| Compound | Symmetry | Functional | Magneto-crystalline anisotropy energy density K_MCA [MJ/m³] | Magnetic anisotropy energy (MAE) [meV per magnetic atom] | Magnetic polarization J (spin only) [T] |
|---|---|---|---|---|---|
| Ni6PtSb | P-6m2 | r2SCAN + spin-orbit coupling | -3.96 | -0.34 | 0.39 |